Calculated properties

| crystal | symmetry | case | functional | remark | result |
|---|---|---|---|---|---|
| Pt | #225 | chromium on the platinum sublattice at the γ_us configuration for (111) slip by 1/6[11-2] | RPBE on r²SCAN geometries | not checked against measurements | segregation energy at the site closest to the fault plane (negative = bound) 0.053 eV; minimum segregation energy among sites near the fault, negative if attractive -0.027 eV |
| α-In2Se3-type In2S3 bilayer with the fourfold sides facing outward, sliding AbBcA BaCcB → AbBcA CbAaC | - | out-of-plane pressure of 2 GPa, stacking labeled bottom to top, anions in uppercase | rev-vdW-DF2 | not checked against measurements; a layer's own planes slip at some shifts, so it may keep its form only by symmetry | in-plane lattice parameter a constrained to the monolayer value 3.891 Å; change in the potential step ΔV = V(vacuum above) − V(vacuum below) -40.6 mV; switchable 2D polarisation (half the magnitude of the change in vertical dipole per unit area) 0.180 pC/m |
| conversion of adsorbed NH3 to adsorbed NH2 plus adsorbed hydrogen on Rh(111) covered beforehand by 1.3 hfac per nm² | - | 1.57 nm² cell, hfac: hexafluoroacetylacetonate | harmonic transition-state theory on rev-vdW-DF2 | this method missed its lab check on clean surfaces' barriers | decadic logarithm of the forward rate coefficient in s⁻¹ at 200 °C -3.7; decadic logarithm of the forward rate coefficient in s⁻¹ at 300 °C -0.7; decadic logarithm of the forward rate coefficient in s⁻¹ at 400 °C 1.3; log10(k_rev/s⁻¹) at 300 °C, per site at unit coverages 2.2 |
| hydroxylated α-Al2O3(0001) with 15.3 bridging OH per nm² | - | reaction O-H* + AlHMe2 → O-AlMe2* + H2 (first ligand exchange), A_cell = 1.37 nm² | r²SCAN+rVV10 | other bonds change too; charges from the smooth valence density | atoms-in-molecules (Bader) charge on the reacting aluminum in the activated complex 2.33 e |
| MoF6_ads + Si(CH3)3_ads → MoF5_ads + SiF(CH3)3_ads over Mo(110) | - | - | rev-vdW-DF2 | this method missed its lab check; an adsorbed state has a lower form, perhaps behind a barrier; a lower minimum lies just before the saddle; only an estimate, as no saddle converged; further bonds break past the saddle | energy barrier measured from the isolated adsorbed reactants 0.19 eV |
| hydroxylated cubic bixbyite In2O3(111) at a bridging OH coverage of 3.4 per nm² | - | band of the antisymmetric Si-C stretch of CH3 bonded to Si (mixed with the rock of CH3 bonded to Si; one mode per cell) at the reacting site after the step O-H* + SiMe3(NMe2) → O-SiMe3* + HNMe2, 1.8 nm² per periodic cell | r²SCAN+rVV10 | noisy force constants; the product may have lower forms | k_∥ (Cartesian, interatomic, along the bond) 14.6 eV/Å²; band composition (share of the assigned motion) 56 % |
| N_O near the SiO2/Al0.25Ga0.75N polar-face interfaces | - | N-face (000-1) Al0.25Ga0.75N/a-SiO2 interface 2, site 5.5 Å into the SiO2, bonded to 2 Si | HISS | one site in one model; not converged with the cell's size; the same calculation in HSE06 missed its lab check | energy of the +2/+1 transition level relative to the valence-band edge of Al0.25Ga0.75N 1.67 eV |
| gaseous Nb(NMe2)5 | - | name: pentakis(dimethylamido)niobium | G0W0@ωB97X-D3(BJ)//ωB97X-D3(BJ) | not checked against measurements | BE of occupied level 13 (levels counted from the highest, degeneracies grouped) 14.3 eV; BE of occupied level 14 (levels counted from the highest, degeneracies grouped) 14.6 eV; BE of occupied level 15 (levels counted from the highest, degeneracies grouped) 15.0 eV; BE of occupied level 16 (levels counted from the highest, degeneracies grouped) 15.3 eV; BE of occupied level 17 (levels counted from the highest, degeneracies grouped) 15.5 eV; BE of occupied level 18 (levels counted from the highest, degeneracies grouped) 15.8 eV |
| amorphous HfO2 with 6.7 OH per nm², after adsorbing 6.7 HCl per nm² | - | 1.20 nm² cell | r²SCAN+rVV10 | a rebuilt layer, which a real surface needn't reach; from a provisional projection; one patch of a glass that a learned potential made | mean ICOHP for Cl-Hf pairs where the added Cl binds to 1 Hf -2.91 eV; average Cl–Hf ICOBI of added Cl atoms coordinated to 1 Hf 0.46 |
| glassy GaF3 | - | ligand transfer F* + Si(CH3)4 → CH3* + SiF(CH3)3, which hands CH3 to a top Ga atom (originally bonded to 5 F), 1.39 nm² slab cell | r²SCAN+rVV10 | not checked against measurements; one site of one small amorphous model; the product has a lower form | energy of the separated products relative to the separated reactants 0.38 eV; desorption energy of the volatile product 1.40 eV |
| gas-phase protolysis WHCp2Cl + HCl → WCp2Cl2 + H2 | - | - | ωB97M-V//ωB97X-D3(BJ) | this method missed its lab check on activation energies | enthalpy of the singlet transition state relative to the separated reactants at 298 K 135.9 kJ/mol |
| wurtzite ZnO(0001) with a bridging hydroxyl coverage of 5.6 OH/nm² | - | reaction OH* + NH3 → NH2* + H2O (surface group's replacement), in-plane supercell area 1.08 nm² | rev-vdW-DF2//r²SCAN+rVV10 | not checked against measurements; the polar slab has an unscreened field; the product isn't quite the equation's | reaction energy with both reactants and products at infinite separation 0.35 eV; product-complex energy relative to the separated reactants (products adsorbed, not yet desorbed) -0.68 eV; desorption energy of the gas-phase product 1.03 eV |